Computed values

Co at the Σ7 (111) twist grain boundary in fcc Cu, 0.86 solute atoms per nm² | RPBE (remark: the same calculation in r2SCAN missed its lab check; the solute's site lies off the boundary plane) | ΔE_seg of the lowest-energy segregation site vs. the most stable bulk Cu site (negative = favourable) 0.00 eV